Simulation summary

crystal, case, functional, remark, ¹¹⁵In NQCC (C_Q) [MHz]
In2O3 in the amorphous phase, "In atom (bonded to 5 O at 2.10 to 2.22 Å), quenched, defect-free, sample ID 6", LAK on r²SCAN geometries, "such values missed their lab check, which had only other elements; a learned potential made the glass", 284